Calculated properties

We ran r²SCAN+rVV10 on C16H22Ce2O14P4 in No. 2 and found that its average Bader volume per Ce atom is 17.8 Å^3, its average Bader volume per H atom is 5.1 Å^3, its average Bader volume per C atom is 10.5 Å^3, its average Bader volume per P atom is 3.5 Å^3 and its average Bader volume per O atom is 17.3 Å^3.